DFT results

Formula & Symmetry & Case & Functional & Result \\
\hline
WTaS3Se & - & nanosheet, -2% in-plane uniaxial strain perpendicular to the shortest lattice vector & DFT-PBEsol & density of states within about 0.2 eV of the Fermi energy 0.510 states/eV per atom; ΔE vs. the undeformed cell 4.653 meV/atom; uniaxial stress (tension positive) -2.384 N/m \\
HfNbC2 & P-6m2 & on the lattice of TiNbC2 & PET-OMat-S (machine-learned potential) & lowest optical phonon frequency at Γ (imaginary shown as negative) 127.2 cm^-1 \\